Task: estimate the DFT (r2SCAN) result for a Ga atom (with a share of the trapped electrons; neighbours O at 1.88, 1.89 and 1.95 Å; nearest metal Ga at 2.57 Å; 1.76 Å from the defect) at an O vacancy (charge 0; the missing O was bonded to 2 Ga and 1 Zn; nearest metals Ga at 1.5 Å, Ga at 1.8 Å, Zn at 2.7 Å, Ga at 3.4 Å and Zn at 3.5 Å) in amorphous mixed oxide of indium, gallium and zinc in the atomic proportions 1:3:2 (remark: such values missed their lab check; a learned potential made the glass).
Answer: ⁷¹Ga QCC (C_Q) -20.7 MHz and electric field gradient asymmetry parameter 0.74